DFT results

AlAsIn₂Sb₂ (Pm, monoclinic), Al_As× defect (next to 2 Al and 2 In), 24-atom supercell, elemental reference states
functional: optB88-vdW
remark: doubtful: it includes the strain energy of another functional's geometry
ΔEf: 1.7 eV

Ca₆InO₈ (Fm3̄m, cubic), Bᵢ× defect, 30-atom supercell, elemental reference states
functional: r²SCAN+SOC
remark: doubtful: it includes the strain energy of another functional's geometry
ΔEf: -5.1 eV

SrCu2SnSb2 (P-3m1), neutral Cu vacancy, 24-atom cell, from the pure elements
functional: r²SCAN+SOC
remark: doubtful: it includes the strain energy of another functional's geometry
ΔEf: 0.0 eV

Ta3NbW8 (P3m1), neutral W vacancy (site 2 of 8), 36-atom cell, from the pure elements
functional: HSE06 hybrid DFT
remark: doubtful: it includes the strain energy of another functional's geometry
ΔEf: 5.3 eV

Cl₅NbRb₂Se (I4mm, tetragonal), v_Nb× defect, 36-atom supercell, elemental reference states
functional: SevenNet-l3i5 (machine-learned potential)
ΔEf: 4.4 eV

Se₂TeZn₃ (P3m1, trigonal), Hᵢ× defect, 48-atom supercell, elemental reference states
functional: GGA-PBEsol
remark: doubtful
ΔEf: 1.6 eV

B₆MoZr₂ (P6/mmm, hexagonal), Bᵢ× defect, 27-atom supercell, elemental reference states
functional: HSE06 hybrid DFT
remark: doubtful: it includes the strain energy of another functional's geometry
ΔEf: 4.4 eV

As₂Ga₇PSb₄ (Imm2, orthorhombic), Sb_As× defect (site 1 of 2), 28-atom supercell, elemental reference states
functional: r2SCAN meta-GGA
ΔEf: 0.4 eV

BaAg6P2 (P4/mmm), neutral P vacancy, 36-atom cell, from the pure elements
functional: r²SCAN+SOC
remark: doubtful: it includes the strain energy of another functional's geometry
ΔEf: 0.8 eV

Ge₁₁Si₂Sn (Cm, monoclinic), Siᵢ× defect, 42-atom supercell, elemental reference states
functional: LAK
remark: doubtful: it includes the strain energy of another functional's geometry
ΔEf: 4.7 eV

Hg₂Se₅Zn₃ (Cm, monoclinic), Zn_Hg× defect, 30-atom supercell, elemental reference states
functional: SevenNet-l3i5 (machine-learned potential)
ΔEf: -1.0 eV

O₄PtSn (P2/m, monoclinic), v_Sn× defect, 24-atom supercell, elemental reference states
functional: r2SCAN meta-GGA
remark: doubtful: it includes the strain energy of another functional's geometry
ΔEf: 9.0 eV